[r2SCAN] cubic GaAs (F-43m), triaxial tension, σ1 = σ2 = σ3: distance between the Ga-As neighbours that the load stretches most (at 0% mean linear strain) = 2.455 Å, distance between the Ga-As neighbours that the load stretches most (at 0.8% mean linear strain) = 2.475 Å, distance between the Ga-As neighbours that the load stretches most (at 2% mean linear strain) = 2.504 Å, distance between the Ga-As neighbours that the load stretches most (at 4% mean linear strain) = 2.553 Å, distance between the Ga-As neighbours that the load stretches most (at 6% mean linear strain) = 2.602 Å, distance between the Ga-As neighbours that the load stretches most (at 8% mean linear strain) = 2.652 Å